Computed values

amorphous SiO2 dried to 1.4 free OH per nm², with strained Si atoms exposed, tetrakis(ethylmethylamido)hafnium adsorbed, supercell area of 1.45 nm²
functional: r2SCAN+rVV10
remark: one patch of a glass that a learned potential made; the slab has a lower form
change in the cell's dipole moment on adsorption (positive if its positive end points outward): 1.30 e Å
zero-point correction to the adsorption energy: 0.24 eV
harmonic entropy of adsorption (250 °C, 1 bar): -309 J/(mol K)

a-InGaZnO4 (cooling rate 270 K/ps), O atom (bonded to 2 In and 1 Ga at 1.83 to 2.17 Å), quenched, defect-free, sample ID 8
functional: HSE06 on r2SCAN geometries
remark: such values missed their lab check; a learned potential made the glass
quadrupole coupling C_Q of ¹⁷O: 5.40 MHz

single Na atom on suspended h-BN monolayer with a tetravacancy centred on one N whose 6 edge atoms are substituted by O
functional: RPBE on r2SCAN+rVV10 geometries
remark: the same calculation in r2SCAN+rVV10 missed its lab check
binding energy (at its deepest site, against the free atom, positive if bound): 0.44 eV
energy relative to an adatom on the pristine sheet (at its deepest site): -0.46 eV

rutile stannic oxide [P42/mnm], (V_Sn–F_O) defect complex, charge -2, spin 1/2, about C1 symmetry, nucleus: Sn with 6 O at 2.06 to 2.08 Å, 3.57 Å from the atom with the most spin
functional: r2SCAN on HSE06 geometries
net spin on the atom (in its Voronoi cell): -0.001 electrons

HCl adsorbed on β-Si3N4(10-10) with 4.5 NH2 and 4.5 NH per nm², coverage 0.76 per nm², reacted: split into Cl (unbound) and H (on N), 1 Cl-H bond opened
functional: ωB97M-V//r2SCAN+rVV10
remark: not checked against measurements; other products may be lower
reactive adsorption energy from the gas (negative if exothermic): -1.44 eV

reaction MoCp2Cl2* + AlH2* → MoCp2Cl* + AlH2Cl* on Mo(110)
functional: r2SCAN+rVV10//rev-vdW-DF2
remark: this method puts whole depositions too far uphill
reaction energy (each species adsorbed separately): -3.26 eV

reaction AlH3(N(CH3)3)* → AlH2(N(CH3)3)* + H* on Al/Ni-terminated NiAl(110) precovered with 1.8 (Cp) per nm², A = 1.64 nm²
functional: r2SCAN+rVV10//rev-vdW-DF2
remark: the same calculation in rev-vdW-DF2 missed its lab check on clean surfaces' barriers
activation barrier from the adsorbed reactant: 0.23 eV
energy of the transition state relative to the gas-phase reactant: -1.98 eV

gas-phase reaction HfF4 + H2O → HfF3(OH) + HF
functional: ωB97M(2)//PBE0-D3(BJ)
remark: not checked against measurements
reaction enthalpy at 298 K: 38.9 kJ/mol